First-principles data

We ran DFT (r2SCAN) on tetragonal Pd<sub>6</sub>InSn [P4/mmm, no. 123] and found that its imaginary part of the interband dielectric function at 0.5 eV is 40, its imaginary part of the interband dielectric function at 0.75 eV is 26, its imaginary part of the interband dielectric function at 1 eV is 25, its imaginary part of the interband dielectric function at 1.25 eV is 33, its imaginary part of the interband dielectric function at 1.5 eV is 43 and its imaginary part of the interband dielectric function at 2 eV is 30.
We ran DFT (r2SCAN) on tetragonal ErV<sub>2</sub>Ga<sub>4</sub> [I4/mmm, no. 139] and found that its average imaginary part of the interband relative permittivity (800–2500 nm) is 24.
We ran DFT (r2SCAN) on orthorhombic Ba<sub>3</sub>Ga<sub>2</sub>Si<sub>3</sub> [Cmcm, no. 63] and found that its ⟨q<sub>Bader</sub>⟩(Ba) is 1.15 e, its ⟨q<sub>Bader</sub>⟩(Ga) is -0.19 e and its ⟨q<sub>Bader</sub>⟩(Si) is -1.03 e.
We ran DFT (r2SCAN) on orthorhombic ordered Ta<sub>0.5</sub>Nb<sub>0.5</sub> [Cmmm, no. 65] and found that its absolute value of the nuclear quadrupole coupling constant of niobium is 9.00 MHz and its maximum niobium nuclear quadrupole resonance (NQR) frequency is 1.48 MHz.
We ran r2SCAN+rVV10 on La2FeCo [R3m] and found that its imaginary part of the interband dielectric function at 0.5 eV is 41, its imaginary part of the interband dielectric function at 0.75 eV is 34, its imaginary part of the interband dielectric function at 1 eV is 34, its imaginary part of the interband dielectric function at 1.25 eV is 27, its imaginary part of the interband dielectric function at 1.5 eV is 20 and its imaginary part of the interband dielectric function at 2 eV is 24.
When monoclinic C<sub>8</sub>H<sub>12</sub>N<sub>2</sub>O<sub>8</sub>Zn [P2<sub>1</sub>/c, no. 14] is calculated with DFT (r2SCAN), the r2SCAN band gap before spin-orbit correction is 1.96 eV.
We ran DFT (r2SCAN) on Sr3MgIrO6 [R-3c] and found that its magnetic moment on the iridium atom is 0.47 μB.
We ran DFT (r2SCAN) on Zr3Sn2 [P4/mbm] and found that its perceptual lightness L* is 74, its CIELAB a* is 3, its CIE b* is 2 and its C* is 4.
We ran DFT (r2SCAN) on tetragonal BaMgRhAl<sub>2</sub> [P4/mmm, no. 123] and found that its magnetization is 0.071 T and its spin polarisation at the Fermi level is -26 %.
We ran DFT (r2SCAN) on LaPdAuSn2 [P21/m] and found that its reflectivity at 450 nm is 45 %, its reflectivity at 550 nm is 51 %, its reflectivity at 633 nm is 53 % and its reflectivity at 650 nm is 53 %.
When tetragonal Sc<sub>4</sub>MgPt<sub>5</sub> [P4/mmm, no. 123] is calculated with DFT (r2SCAN), the imaginary part of the interband dielectric function at 3 eV is 3.8 and the imaginary part of the interband dielectric function at 5 eV is 16.
When Pb2ReO5 [P2/c] is calculated with DFT (r2SCAN), the hole effective mass m<sub>h</sub>* at 2° from [100] is 0.98 m_0, the hole effective mass m<sub>h</sub>* at 2° from the (001) normal is 2.5 m_0 and the hole effective mass along [010] is 8.1 m_0.
We ran DFT (r2SCAN) on trigonal Ni<sub>2</sub>ZnAl<sub>2</sub> [P-3m1, no. 164] and found that its absolute value of the nuclear quadrupole coupling constant of zinc is 22.3 MHz, its maximum zinc nuclear quadrupole resonance (NQR) frequency is 6.68 MHz, its principal component of the electric field gradient at the aluminum site is -2.70 ×10²¹ V/m², its EFG asymmetry parameter η at the Al site is 0.00, its absolute value of the nuclear quadrupole coupling constant of aluminum is 9.58 MHz and its maximum aluminum nuclear quadrupole resonance (NQR) frequency is 2.87 MHz.
We ran DFT (r2SCAN) on orthorhombic MgZrNi [Cmcm, no. 63] and found that its reflection dip wavelength λ<sub>dip</sub> is 400 nm and its reflectivity at the dip is 48 %.
We ran hybrid DFT (HSE06) on Na2Ce2Cl7 [Imm2] and found that its computed bandgap is 1.0 eV.
When spinel MgCo<sub>2</sub>O<sub>4</sub> is calculated with r2SCAN+U, the slope of E<sub>g</sub> versus pressure is 6.8 meV/GPa, the computed V(dE_g/dV) is -1.47 eV, the computed slope of the minimum direct gap vs. ln(V/V<sub>0</sub>) is -1.29 eV and the B is 215 GPa.